Simulation summary

1. stibnite Sb2S3 (space group Pnma), Al on Sb's site, on the 4c site with 5 S neighbours at a mean 2.70 Å: r2SCAN+rVV10 Bader charge of the Al atom in charge state 0 2.35 e, Bader charge of the Al atom in charge state -2 2.36 e